We ran a collision-limit estimate on ωB97M(2)//PBE0-D3(BJ) on the gas-phase reaction TeHBr → TeH + Br (remark: not checked against measurements; spin-orbit coupling is treated only roughly) and found that its log₁₀ of the upper-bound high-pressure-limit rate coefficient in s⁻¹ at 200 °C is -7.0, its log₁₀ of the upper-bound high-pressure-limit rate coefficient in s⁻¹ at 300 °C is -3.2 and its log₁₀ of the upper-bound high-pressure-limit rate coefficient in s⁻¹ at 400 °C is -0.5.
When the gas-phase reaction VCl3(OiPr) → VCl3 + OiPr is calculated with a collision-limit estimate on ωB97M-V//PBE0-D3(BJ) (remark: not checked against measurements; unsure, as CCSD(T) disagrees), the log₁₀ of the upper-bound high-pressure-limit rate coefficient in s⁻¹ at 200 °C is -14.6, the log₁₀ of the upper-bound high-pressure-limit rate coefficient in s⁻¹ at 300 °C is -8.6 and the log₁₀ of the upper-bound high-pressure-limit rate coefficient in s⁻¹ at 400 °C is -4.5.
We ran a collision-limit estimate on r2SCAN-D4//PBE0-D3(BJ) on the gas-phase reaction SnMe3(NEt2) → SnMe2(NEt2) + Me (remark: not checked against measurements) and found that its log₁₀ of the upper-bound high-pressure-limit rate coefficient in s⁻¹ at 200 °C is -8.4, its log₁₀ of the upper-bound high-pressure-limit rate coefficient in s⁻¹ at 300 °C is -3.7 and its log₁₀ of the upper-bound high-pressure-limit rate coefficient in s⁻¹ at 400 °C is -0.4.
We ran a collision-limit estimate on PBE0-D3(BJ) on the gas-phase reaction Al(hmds)3 → Al(hmds)2 + hmds (hmds: bis(trimethylsilyl)amido) (remark: not checked against measurements) and found that its log₁₀ of the upper-bound high-pressure-limit rate coefficient in s⁻¹ at 200 °C is -26.1, its log₁₀ of the upper-bound high-pressure-limit rate coefficient in s⁻¹ at 300 °C is -17.3 and its log₁₀ of the upper-bound high-pressure-limit rate coefficient in s⁻¹ at 400 °C is -11.1.
We ran a collision-limit estimate on ωB97M(2)//PBE0-D3(BJ) on the gas-phase reaction RuF3 → RuF2 + F (remark: not checked against measurements; spin-orbit coupling is treated only roughly) and found that its log₁₀ of the upper-bound high-pressure-limit rate coefficient in s⁻¹ at 200 °C is -19.2, its log₁₀ of the upper-bound high-pressure-limit rate coefficient in s⁻¹ at 300 °C is -13.1 and its log₁₀ of the upper-bound high-pressure-limit rate coefficient in s⁻¹ at 400 °C is -8.9.
We ran a collision-limit estimate on CCSD(T)//PBE0-D3(BJ) on the gas-phase reaction NbF4(NHMe) → NbF4 + NHMe (remark: not checked against measurements) and found that its log₁₀ of the upper-bound high-pressure-limit rate coefficient in s⁻¹ at 200 °C is -17.2, its log₁₀ of the upper-bound high-pressure-limit rate coefficient in s⁻¹ at 300 °C is -10.9 and its log₁₀ of the upper-bound high-pressure-limit rate coefficient in s⁻¹ at 400 °C is -6.4.
We ran a collision-limit estimate on CCSD(T)//PBE0-D3(BJ) on the gas-phase reaction InH3(OH2) → InH3 + H2O (remark: not checked against measurements) and found that its log₁₀ of the upper-bound high-pressure-limit rate coefficient in s⁻¹ at 200 °C is 10.7, its log₁₀ of the upper-bound high-pressure-limit rate coefficient in s⁻¹ at 300 °C is 11.5 and its log₁₀ of the upper-bound high-pressure-limit rate coefficient in s⁻¹ at 400 °C is 12.0.
When the gas-phase reaction Fe(vtms)(CO)4 → Fe(vtms)(CO)3 + CO (vtms: vinyltrimethylsilane) is calculated with a collision-limit estimate on CCSD(T)//PBE0-D3(BJ) (remark: not checked against measurements; a ground state's spin is unsure; a large T1 diagnostic), the log₁₀ of the upper-bound high-pressure-limit rate coefficient in s⁻¹ at 200 °C is 4.1, the log₁₀ of the upper-bound high-pressure-limit rate coefficient in s⁻¹ at 300 °C is 6.5 and the log₁₀ of the upper-bound high-pressure-limit rate coefficient in s⁻¹ at 400 °C is 8.1.
When the gas-phase reaction TiCl2(OH)2 → TiCl2(OH) + OH is calculated with a collision-limit estimate on PBE0-D3(BJ) (remark: not checked against measurements), the log₁₀ of the upper-bound high-pressure-limit rate coefficient in s⁻¹ at 200 °C is -27.9, the log₁₀ of the upper-bound high-pressure-limit rate coefficient in s⁻¹ at 300 °C is -19.9 and the log₁₀ of the upper-bound high-pressure-limit rate coefficient in s⁻¹ at 400 °C is -14.4.
We ran a collision-limit estimate on ωB97M(2)//PBE0-D3(BJ) on the gas-phase reaction [CaBr2]2 → 2 CaBr2 (remark: not checked against measurements) and found that its log₁₀ of the upper-bound high-pressure-limit rate coefficient in s⁻¹ at 200 °C is -5.3, its log₁₀ of the upper-bound high-pressure-limit rate coefficient in s⁻¹ at 300 °C is -1.4 and its log₁₀ of the upper-bound high-pressure-limit rate coefficient in s⁻¹ at 400 °C is 1.4.
When the gas-phase reaction Pb(OEt)2 → Pb(OEt) + OEt is calculated with a collision-limit estimate on CCSD(T)//PBE0-D3(BJ) (remark: not checked against measurements), the log₁₀ of the upper-bound high-pressure-limit rate coefficient in s⁻¹ at 200 °C is -11.2, the log₁₀ of the upper-bound high-pressure-limit rate coefficient in s⁻¹ at 300 °C is -5.7 and the log₁₀ of the upper-bound high-pressure-limit rate coefficient in s⁻¹ at 400 °C is -1.9.
We ran a collision-limit estimate on ωB97M(2)//PBE0-D3(BJ) on the gas-phase reaction SiH3Et → SiH2Et + H (remark: not checked against measurements) and found that its log₁₀ of the upper-bound high-pressure-limit rate coefficient in s⁻¹ at 200 °C is -26.1, its log₁₀ of the upper-bound high-pressure-limit rate coefficient in s⁻¹ at 300 °C is -18.6 and its log₁₀ of the upper-bound high-pressure-limit rate coefficient in s⁻¹ at 400 °C is -13.3.
We ran a collision-limit estimate on r2SCAN-D4//PBE0-D3(BJ) on the gas-phase reaction WCl5(SMe2) → WCl5 + Me2S (remark: not checked against measurements; spin-orbit coupling is treated only roughly) and found that its log₁₀ of the upper-bound high-pressure-limit rate coefficient in s⁻¹ at 200 °C is 8.3, its log₁₀ of the upper-bound high-pressure-limit rate coefficient in s⁻¹ at 300 °C is 10.0 and its log₁₀ of the upper-bound high-pressure-limit rate coefficient in s⁻¹ at 400 °C is 11.2.
When the gas-phase reaction Pt(dmap)2 → Pt(dmap) + dmap (dmap: 1-dimethylamino-2-propoxo) is calculated with a collision-limit estimate on CCSD(T)//PBE0-D3(BJ) (remark: not checked against measurements), the log₁₀ of the upper-bound high-pressure-limit rate coefficient in s⁻¹ at 200 °C is -37.7, the log₁₀ of the upper-bound high-pressure-limit rate coefficient in s⁻¹ at 300 °C is -27.1 and the log₁₀ of the upper-bound high-pressure-limit rate coefficient in s⁻¹ at 400 °C is -19.7.
We ran a collision-limit estimate on CCSD(T)//PBE0-D3(BJ) on the gas-phase reaction RuO → Ru + O (remark: not checked against measurements; spin-orbit coupling is treated only roughly; a large T1 diagnostic) and found that its log₁₀ of the upper-bound high-pressure-limit rate coefficient in s⁻¹ at 200 °C is -35.2, its log₁₀ of the upper-bound high-pressure-limit rate coefficient in s⁻¹ at 300 °C is -26.3 and its log₁₀ of the upper-bound high-pressure-limit rate coefficient in s⁻¹ at 400 °C is -20.0.
When the gas-phase reaction Mo(PhEt)(CO)3 → Mo(CO)3 + PhEt (PhEt: ethylbenzene) is calculated with a collision-limit estimate on PBE0-D3(BJ) (remark: not checked against measurements), the log₁₀ of the upper-bound high-pressure-limit rate coefficient in s⁻¹ at 200 °C is -8.9, the log₁₀ of the upper-bound high-pressure-limit rate coefficient in s⁻¹ at 300 °C is -3.9 and the log₁₀ of the upper-bound high-pressure-limit rate coefficient in s⁻¹ at 400 °C is -0.4.
When the gas-phase reaction GeHBr3 → GeHBr2 + Br is calculated with a collision-limit estimate on ωB97M(2)//PBE0-D3(BJ) (remark: not checked against measurements), the log₁₀ of the upper-bound high-pressure-limit rate coefficient in s⁻¹ at 200 °C is -18.2, the log₁₀ of the upper-bound high-pressure-limit rate coefficient in s⁻¹ at 300 °C is -12.0 and the log₁₀ of the upper-bound high-pressure-limit rate coefficient in s⁻¹ at 400 °C is -7.7.
When the gas-phase reaction Zr(NMe2)3(OH) → Zr(NMe2)3 + OH is calculated with a collision-limit estimate on ωB97M(2)//PBE0-D3(BJ) (remark: not checked against measurements), the log₁₀ of the upper-bound high-pressure-limit rate coefficient in s⁻¹ at 200 °C is -42.3, the log₁₀ of the upper-bound high-pressure-limit rate coefficient in s⁻¹ at 300 °C is -32.1 and the log₁₀ of the upper-bound high-pressure-limit rate coefficient in s⁻¹ at 400 °C is -24.9.
We ran a collision-limit estimate on r2SCAN-D4//PBE0-D3(BJ) on the gas-phase reaction SiH3(NsBu2) → SiH3 + NsBu2 (remark: not checked against measurements) and found that its log₁₀ of the upper-bound high-pressure-limit rate coefficient in s⁻¹ at 200 °C is -16.9, its log₁₀ of the upper-bound high-pressure-limit rate coefficient in s⁻¹ at 300 °C is -10.6 and its log₁₀ of the upper-bound high-pressure-limit rate coefficient in s⁻¹ at 400 °C is -6.3.
When the gas-phase reaction Cu(MeCp) → Cu + MeCp is calculated with a collision-limit estimate on ωB97M(2)//PBE0-D3(BJ) (remark: not checked against measurements), the log₁₀ of the upper-bound high-pressure-limit rate coefficient in s⁻¹ at 200 °C is -9.3, the log₁₀ of the upper-bound high-pressure-limit rate coefficient in s⁻¹ at 300 °C is -4.8 and the log₁₀ of the upper-bound high-pressure-limit rate coefficient in s⁻¹ at 400 °C is -1.6.
When the gas-phase reaction IrBr3 → IrBr2 + Br is calculated with a collision-limit estimate on ωB97M(2)//PBE0-D3(BJ) (remark: not checked against measurements; a ground state's spin is unsure; spin-orbit coupling is treated only roughly), the log₁₀ of the upper-bound high-pressure-limit rate coefficient in s⁻¹ at 200 °C is -8.0, the log₁₀ of the upper-bound high-pressure-limit rate coefficient in s⁻¹ at 300 °C is -4.0 and the log₁₀ of the upper-bound high-pressure-limit rate coefficient in s⁻¹ at 400 °C is -1.2.
We ran a collision-limit estimate on r2SCAN-D4//PBE0-D3(BJ) on the gas-phase reaction VCl3(NEt2) → VCl3 + NEt2 (remark: not checked against measurements) and found that its log₁₀ of the upper-bound high-pressure-limit rate coefficient in s⁻¹ at 200 °C is -11.5, its log₁₀ of the upper-bound high-pressure-limit rate coefficient in s⁻¹ at 300 °C is -6.1 and its log₁₀ of the upper-bound high-pressure-limit rate coefficient in s⁻¹ at 400 °C is -2.4.
When the gas-phase reaction InH3(CO) → InH3 + CO is calculated with a collision-limit estimate on ωB97M(2)//PBE0-D3(BJ) (remark: not checked against measurements; at the collision or kT/h limit), the log₁₀ of the upper-bound high-pressure-limit rate coefficient in s⁻¹ at 300 °C is 13.1.
We ran a collision-limit estimate on r2SCAN-D4//PBE0-D3(BJ) on the gas-phase reaction Rh(hfac)(chd) → Rh(chd) + hfac (chd: 1,3-cyclohexadiene, hfac: hexafluoroacetylacetonato) (remark: not checked against measurements; a structure keeps a stray imaginary mode) and found that its log₁₀ of the upper-bound high-pressure-limit rate coefficient in s⁻¹ at 200 °C is -33.3, its log₁₀ of the upper-bound high-pressure-limit rate coefficient in s⁻¹ at 300 °C is -23.6 and its log₁₀ of the upper-bound high-pressure-limit rate coefficient in s⁻¹ at 400 °C is -16.8.
We ran a collision-limit estimate on CCSD(T)//PBE0-D3(BJ) on the gas-phase reaction NbF5(NMe3) → NbF5 + NMe3 (remark: not checked against measurements) and found that its log₁₀ of the upper-bound high-pressure-limit rate coefficient in s⁻¹ at 200 °C is 2.8, its log₁₀ of the upper-bound high-pressure-limit rate coefficient in s⁻¹ at 300 °C is 5.5 and its log₁₀ of the upper-bound high-pressure-limit rate coefficient in s⁻¹ at 400 °C is 7.3.
When the gas-phase reaction LaCp2Br → LaCp2 + Br is calculated with a collision-limit estimate on ωB97M(2)//PBE0-D3(BJ) (remark: not checked against measurements), the log₁₀ of the upper-bound high-pressure-limit rate coefficient in s⁻¹ at 200 °C is -35.9, the log₁₀ of the upper-bound high-pressure-limit rate coefficient in s⁻¹ at 300 °C is -26.9 and the log₁₀ of the upper-bound high-pressure-limit rate coefficient in s⁻¹ at 400 °C is -20.6.
When the gas-phase reaction GeCl2(NMe2)2 → GeCl(NMe2)2 + Cl is calculated with a collision-limit estimate on r2SCAN-D4//PBE0-D3(BJ) (remark: not checked against measurements), the log₁₀ of the upper-bound high-pressure-limit rate coefficient in s⁻¹ at 200 °C is -24.1, the log₁₀ of the upper-bound high-pressure-limit rate coefficient in s⁻¹ at 300 °C is -16.9 and the log₁₀ of the upper-bound high-pressure-limit rate coefficient in s⁻¹ at 400 °C is -11.7.
When the gas-phase reaction ReCp(CO)2(NCMe) → ReCp(CO)2 + MeCN (NCMe: acetonitrile) is calculated with a collision-limit estimate on ωB97M-V//PBE0-D3(BJ) (remark: not checked against measurements), the log₁₀ of the upper-bound high-pressure-limit rate coefficient in s⁻¹ at 200 °C is -0.7, the log₁₀ of the upper-bound high-pressure-limit rate coefficient in s⁻¹ at 300 °C is 2.5 and the log₁₀ of the upper-bound high-pressure-limit rate coefficient in s⁻¹ at 400 °C is 4.8.
When the gas-phase reaction Mo(NMe2)6 → Mo(NMe2)5 + NMe2 is calculated with a collision-limit estimate on PBE0-D3(BJ) (remark: not checked against measurements), the log₁₀ of the upper-bound high-pressure-limit rate coefficient in s⁻¹ at 200 °C is 5.0, the log₁₀ of the upper-bound high-pressure-limit rate coefficient in s⁻¹ at 300 °C is 8.0 and the log₁₀ of the upper-bound high-pressure-limit rate coefficient in s⁻¹ at 400 °C is 10.0.
We ran a collision-limit estimate on ωB97M(2)//PBE0-D3(BJ) on the gas-phase reaction Sn(CH2tBu)Cl3 → SnCl3 + CH2tBu (remark: not checked against measurements) and found that its log₁₀ of the upper-bound high-pressure-limit rate coefficient in s⁻¹ at 200 °C is -12.0, its log₁₀ of the upper-bound high-pressure-limit rate coefficient in s⁻¹ at 300 °C is -6.4 and its log₁₀ of the upper-bound high-pressure-limit rate coefficient in s⁻¹ at 400 °C is -2.4.
When the gas-phase reaction Zr(SiH3)(NMe2)3 → Zr(NMe2)3 + SiH3 is calculated with a collision-limit estimate on ωB97M-V//PBE0-D3(BJ) (remark: not checked against measurements), the log₁₀ of the upper-bound high-pressure-limit rate coefficient in s⁻¹ at 200 °C is -13.1, the log₁₀ of the upper-bound high-pressure-limit rate coefficient in s⁻¹ at 300 °C is -7.6 and the log₁₀ of the upper-bound high-pressure-limit rate coefficient in s⁻¹ at 400 °C is -3.8.
We ran a collision-limit estimate on r2SCAN-D4//PBE0-D3(BJ) on the gas-phase reaction ScCp2(SiH3) → ScCp2 + SiH3 (remark: not checked against measurements) and found that its log₁₀ of the upper-bound high-pressure-limit rate coefficient in s⁻¹ at 200 °C is -7.4, its log₁₀ of the upper-bound high-pressure-limit rate coefficient in s⁻¹ at 300 °C is -3.0 and its log₁₀ of the upper-bound high-pressure-limit rate coefficient in s⁻¹ at 400 °C is 0.0.